First-principles data

GaO7ScSi2 (C2)
functional: DFT-LDA
me*: 0.65 m_0

PtTe (P6_3/mmc)
functional: DFT (PBEsol)
density of states within about 0.2 eV of the Fermi energy: 0.561 states/eV per atom
mean Fermi velocity ⟨vF⟩: 6.514 10⁵ m/s
relative total energy (R-3m phase taken as zero): 132.0 meV/atom

As2SnTe4 (I-4m2), at the lattice parameters of SnSb2Te4
functional: DFT (PBEsol)
density of states within about 0.2 eV of the Fermi energy: 0.712 states/eV per atom

CaHfLa2 (P-3m1)
functional: DFT (PBE)
enthalpy of formation: 0.21 eV per atom

Ta2O5 (Pmm2), -2% biaxial strain in the (001) plane
functional: DFT (PBE)
computed band gap Eg: 2.10 eV
observed: unstrained Ta2O5 (phase not stated): band gap 4.0 eV

ordered Hf0.5Ti0.5S2 (I-4m2)
functional: r2SCAN meta-GGA
remark: doubtful: it includes the strain energy of another functional's geometry
enthalpy of formation: -1.50 eV per atom

Cl3Y (P6_3/m), at 1 gigapascals
functional: rSCAN
me*: 1.15 m_0

zinc-blende InSb (F-43m)
functional: DFT (PBEsol)
remark: doubtful
theoretical Vickers hardness (Hv, empirical model): 3.035 GPa
longitudinal wave speed cL in a polycrystal: 3.515 km/s
polycrystalline transverse sound velocity: 1.873 km/s
Debye temperature from elastic constants: 191.8 K
observed: microindentation hardness 225 kgf/mm², or 2.21 GPa, longitudinal speed of sound 3.4 km/s, transverse speed of sound 1.91 km/s (293 K), Debye temperature 202 K

FeLiO8S2 (C2/m), at 2 gigapascals
functional: MACE-MPA-0 (machine-learned potential)
mean atomic volume: 11.3 Å³ per atom

AlB3P4 (P-43m), +4.5% [111] uniaxial strain, lateral dimensions fixed
functional: GFN1-xTB (tight binding)
total energy per atom referenced to zero strain: 20.08 meV/atom
σ (uniaxial, tension positive): 9.451 GPa

Mo2NbTe8Ti (Pmm2)
functional: r2SCAN meta-GGA
density of states within about 0.4 eV of the Fermi energy: 0.581 states/eV per atom

O6Pb2TiZr (Amm2)
functional: DFT-LDA
computed band gap Eg: 2.10 eV

CaMgZn4As4 (P2/m)
functional: rev-vdW-DF2
remark: doubtful: the gap is so narrow that the bands may be crossed or inverted
computed band gap Eg: 0.07 eV

AgAs2CuS2 (Pmc2_1), +1.6% [100] uniaxial strain
functional: DFT (PBEsol)
density of states within about 0.4 eV of the Fermi energy: 0.130 states/eV per atom
total energy per atom referenced to zero strain: 0.796 meV/atom
σ (uniaxial, tension positive): 0.710 GPa

Al2GaInN4 (P-6m2), at 6 gigapascals
functional: DFT (PBEsol)
mean atomic volume: 11.2 Å³ per atom

GeO6TiZn2 (R3)
functional: rigid-ion Morse (force field)
incompressibility: 178 GPa